DFT results

crystal; functional; remark; result
a-Ni₅₅Ir₁₈P₁₈Ta₉; r2SCAN; a learned potential made the glass; "harmonic heat capacity (100 K) 0.159 J/(g K); harmonic heat capacity (150 K) 0.208 J/(g K); harmonic heat capacity (200 K) 0.233 J/(g K); harmonic heat capacity (250 K) 0.248 J/(g K); harmonic heat capacity (300 K) 0.257 J/(g K); harmonic heat capacity (400 K) 0.267 J/(g K)"
non-crystalline Al₀.₇₆Si₀.₂₄O₀.₈₆N₀.₅₁; r2SCAN+rVV10; a learned potential made the glass; "harmonic heat capacity (100 K) 0.203 J/(g K); harmonic heat capacity (150 K) 0.372 J/(g K); harmonic heat capacity (200 K) 0.525 J/(g K); harmonic heat capacity (250 K) 0.653 J/(g K); harmonic heat capacity (300 K) 0.758 J/(g K); harmonic heat capacity (400 K) 0.905 J/(g K)"
amorphous Ti73Bi27 oxide; r2SCAN+rVV10; a learned potential made the glass; "harmonic heat capacity (500 K) 0.524 J/(g K); harmonic heat capacity (600 K) 0.542 J/(g K)"
non-crystalline Si₀.₆₉Al₀.₁₇Ca₀.₁₄O₁.₁₈N₀.₃₉; r2SCAN+rVV10; a learned potential made the glass; "harmonic heat capacity (500 K) 0.952 J/(g K); harmonic heat capacity (600 K) 1.01 J/(g K)"
non-crystalline Si₀.₅₈Mg₀.₃₄Ca₀.₀₈O₁.₀₇N₀.₃₄; r2SCAN+rVV10; a learned potential made the glass; "harmonic heat capacity (100 K) 0.260 J/(g K); harmonic heat capacity (150 K) 0.426 J/(g K); harmonic heat capacity (200 K) 0.565 J/(g K); harmonic heat capacity (250 K) 0.678 J/(g K); harmonic heat capacity (300 K) 0.770 J/(g K); harmonic heat capacity (400 K) 0.902 J/(g K)"
amorphous Ti39Si37Hf24 oxide; r2SCAN+rVV10; a learned potential made the glass; "harmonic heat capacity (100 K) 0.186 J/(g K); harmonic heat capacity (150 K) 0.289 J/(g K); harmonic heat capacity (200 K) 0.372 J/(g K); harmonic heat capacity (250 K) 0.438 J/(g K); harmonic heat capacity (300 K) 0.490 J/(g K); harmonic heat capacity (400 K) 0.562 J/(g K)"
non-crystalline Ta₂O₅-Lu₂O₃-SiO₂ (31.9 mol% SiO₂ and 18.5 mol% Lu₂O₃, balance Ta₂O₅); r2SCAN+rVV10; a learned potential made the glass; "harmonic heat capacity (500 K) 0.370 J/(g K); harmonic heat capacity (600 K) 0.385 J/(g K)"
non-crystalline Te₇₇Sb₂₃; r2SCAN+rVV10; a learned potential made the glass; "harmonic heat capacity (100 K) 0.170 J/(g K); harmonic heat capacity (150 K) 0.184 J/(g K); harmonic heat capacity (200 K) 0.190 J/(g K); harmonic heat capacity (250 K) 0.192 J/(g K); harmonic heat capacity (300 K) 0.194 J/(g K); harmonic heat capacity (400 K) 0.195 J/(g K)"
non-crystalline Al₀.₄₂Y₀.₃₂Hf₀.₂₆O₀.₉N₀.₄₉; r2SCAN+rVV10; a learned potential made the glass; "harmonic heat capacity (500 K) 0.483 J/(g K); harmonic heat capacity (600 K) 0.502 J/(g K)"
non-crystalline Ge₀.₅Si₀.₂Se₀.₃; r2SCAN+rVV10; a learned potential made the glass; "harmonic heat capacity (500 K) 0.367 J/(g K); harmonic heat capacity (600 K) 0.371 J/(g K)"
non-crystalline Al₂O₃/La₂O₃-doped HfO₂ (10.8 mol% Al₂O₃ and 9 mol% La₂O₃); r2SCAN+rVV10; a learned potential made the glass; "harmonic heat capacity (100 K) 0.128 J/(g K); harmonic heat capacity (150 K) 0.190 J/(g K); harmonic heat capacity (200 K) 0.240 J/(g K); harmonic heat capacity (250 K) 0.277 J/(g K); harmonic heat capacity (300 K) 0.305 J/(g K); harmonic heat capacity (400 K) 0.340 J/(g K)"
non-crystalline Al₂O₃-SrO-TiO₂ (36 mol% SrO and 20.1 mol% TiO₂, balance Al₂O₃); r2SCAN+rVV10; a learned potential made the glass; "harmonic heat capacity (500 K) 0.769 J/(g K); harmonic heat capacity (600 K) 0.803 J/(g K)"
non-crystalline ZnO-HfO₂-SnO₂ (15 mol% HfO₂ and 11 mol% SnO₂, balance ZnO); r2SCAN+rVV10; a learned potential made the glass; "harmonic heat capacity (100 K) 0.192 J/(g K); harmonic heat capacity (150 K) 0.274 J/(g K); harmonic heat capacity (200 K) 0.336 J/(g K); harmonic heat capacity (250 K) 0.381 J/(g K); harmonic heat capacity (300 K) 0.413 J/(g K); harmonic heat capacity (400 K) 0.453 J/(g K)"
non-crystalline Si₀.₄₆N₀.₅₄ (2.994 g/cm3); r2SCAN+rVV10; a learned potential made the glass; "harmonic heat capacity (500 K) 0.953 J/(g K); harmonic heat capacity (600 K) 1.02 J/(g K)"
non-crystalline Sn₀.₆₉In₀.₂₂Ga₀.₀₉O₁.₈₄₅; r2SCAN+rVV10; a learned potential made the glass; "harmonic heat capacity (100 K) 0.159 J/(g K); harmonic heat capacity (150 K) 0.237 J/(g K); harmonic heat capacity (200 K) 0.297 J/(g K); harmonic heat capacity (250 K) 0.343 J/(g K); harmonic heat capacity (300 K) 0.376 J/(g K); harmonic heat capacity (400 K) 0.419 J/(g K)"
amorphous Sb32As28S40; r2SCAN+rVV10; a learned potential made the glass; "harmonic heat capacity (500 K) 0.334 J/(g K); harmonic heat capacity (600 K) 0.337 J/(g K)"
non-crystalline Al₂O₃-Ta₂O₅-TiO₂-SiO₂ (26.2 mol% TiO₂, 20 mol% SiO₂ and 13.8 mol% Ta₂O₅, balance Al₂O₃); r2SCAN+rVV10; a learned potential made the glass; "harmonic heat capacity (100 K) 0.182 J/(g K); harmonic heat capacity (150 K) 0.298 J/(g K); harmonic heat capacity (200 K) 0.397 J/(g K); harmonic heat capacity (250 K) 0.476 J/(g K); harmonic heat capacity (300 K) 0.539 J/(g K); harmonic heat capacity (400 K) 0.625 J/(g K)"
a-Fe₅₂P₂₅Co₂₃; r2SCAN; a learned potential made the glass; "harmonic heat capacity (100 K) 0.246 J/(g K); harmonic heat capacity (150 K) 0.341 J/(g K); harmonic heat capacity (200 K) 0.394 J/(g K); harmonic heat capacity (250 K) 0.425 J/(g K); harmonic heat capacity (300 K) 0.444 J/(g K); harmonic heat capacity (400 K) 0.465 J/(g K)"
non-crystalline Al₂O₃-HfO₂-Sc₂O₃ (38.8 mol% Al₂O₃ and 16.3 mol% Sc₂O₃, balance HfO₂); r2SCAN+rVV10; a learned potential made the glass; "harmonic heat capacity (500 K) 0.564 J/(g K); harmonic heat capacity (600 K) 0.588 J/(g K)"
non-crystalline ZrO₂-SiO₂ (49 mol% SiO₂, balance ZrO₂); r2SCAN+rVV10; a learned potential made the glass; "harmonic heat capacity (500 K) 0.680 J/(g K); harmonic heat capacity (600 K) 0.714 J/(g K)"
non-crystalline MgO/Y₂O₃-doped SiO₂ (16 mol% MgO and 6.4 mol% Y₂O₃); r2SCAN+rVV10; a learned potential made the glass; "harmonic heat capacity (100 K) 0.253 J/(g K); harmonic heat capacity (150 K) 0.397 J/(g K); harmonic heat capacity (200 K) 0.514 J/(g K); harmonic heat capacity (250 K) 0.610 J/(g K); harmonic heat capacity (300 K) 0.689 J/(g K); harmonic heat capacity (400 K) 0.805 J/(g K)"
a-Zr₆₇W₂₈Al₅; r2SCAN; "a learned potential made the glass; some cells are partly ordered"; "harmonic heat capacity (100 K) 0.157 J/(g K); harmonic heat capacity (150 K) 0.186 J/(g K); harmonic heat capacity (200 K) 0.199 J/(g K); harmonic heat capacity (250 K) 0.206 J/(g K); harmonic heat capacity (300 K) 0.210 J/(g K); harmonic heat capacity (400 K) 0.214 J/(g K)"
a-Fe₅₇B₃₅Zr₈; r2SCAN; a learned potential made the glass; "harmonic heat capacity (500 K) 0.533 J/(g K); harmonic heat capacity (600 K) 0.546 J/(g K)"
non-crystalline Al₂O₃-HfO₂ (30.5 mol% HfO₂, balance Al₂O₃); r2SCAN+rVV10; a learned potential made the glass; "harmonic heat capacity (500 K) 0.684 J/(g K); harmonic heat capacity (600 K) 0.718 J/(g K)"
non-crystalline Ta₂O₅-Bi₂O₃-GeO₂ (31 mol% Bi₂O₃ and 23 mol% GeO₂, balance Ta₂O₅); r2SCAN+rVV10; a learned potential made the glass; "harmonic heat capacity (100 K) 0.133 J/(g K); harmonic heat capacity (150 K) 0.187 J/(g K); harmonic heat capacity (200 K) 0.227 J/(g K); harmonic heat capacity (250 K) 0.257 J/(g K); harmonic heat capacity (300 K) 0.280 J/(g K); harmonic heat capacity (400 K) 0.310 J/(g K)"
non-crystalline Si₀.₉₁Zr₀.₀₉O₂; r2SCAN+rVV10; "a learned potential made the glass; the cells have voids"; "harmonic heat capacity (500 K) 0.897 J/(g K); harmonic heat capacity (600 K) 0.955 J/(g K)"
non-crystalline Al₀.₅₈La₀.₄₂O₀.₆₄N₀.₅₇; r2SCAN+rVV10; a learned potential made the glass; "harmonic heat capacity (100 K) 0.176 J/(g K); harmonic heat capacity (150 K) 0.265 J/(g K); harmonic heat capacity (200 K) 0.338 J/(g K); harmonic heat capacity (250 K) 0.394 J/(g K); harmonic heat capacity (300 K) 0.436 J/(g K); harmonic heat capacity (400 K) 0.492 J/(g K)"
amorphous Hf61Nb34Si5 oxide; r2SCAN+rVV10; a learned potential made the glass; "harmonic heat capacity (100 K) 0.139 J/(g K); harmonic heat capacity (150 K) 0.207 J/(g K); harmonic heat capacity (200 K) 0.261 J/(g K); harmonic heat capacity (250 K) 0.302 J/(g K); harmonic heat capacity (300 K) 0.332 J/(g K); harmonic heat capacity (400 K) 0.372 J/(g K)"
non-crystalline La₂O₃-doped TiO₂ (24.2 mol% La₂O₃); r2SCAN+rVV10; a learned potential made the glass; "harmonic heat capacity (100 K) 0.200 J/(g K); harmonic heat capacity (150 K) 0.302 J/(g K); harmonic heat capacity (200 K) 0.379 J/(g K); harmonic heat capacity (250 K) 0.436 J/(g K); harmonic heat capacity (300 K) 0.477 J/(g K); harmonic heat capacity (400 K) 0.529 J/(g K)"
non-crystalline Al₂O₃-B₂O₃-SiO₂ (31.9 mol% SiO₂ and 19.3 mol% B₂O₃, balance Al₂O₃); r2SCAN+rVV10; a learned potential made the glass; "harmonic heat capacity (500 K) 1.04 J/(g K); harmonic heat capacity (600 K) 1.11 J/(g K)"
amorphous Ga46Sn44Zn10 oxide; r2SCAN+rVV10; a learned potential made the glass; "harmonic heat capacity (500 K) 0.504 J/(g K); harmonic heat capacity (600 K) 0.521 J/(g K)"
amorphous Si70P16Mg14 oxide; r2SCAN+rVV10; a learned potential made the glass; "harmonic heat capacity (100 K) 0.271 J/(g K); harmonic heat capacity (150 K) 0.425 J/(g K); harmonic heat capacity (200 K) 0.553 J/(g K); harmonic heat capacity (250 K) 0.660 J/(g K); harmonic heat capacity (300 K) 0.749 J/(g K); harmonic heat capacity (400 K) 0.885 J/(g K)"